- Sr2RhBiN [P4/mmm, no. 123]: r2SCAN+rVV10 density ρ 6.86 g/cc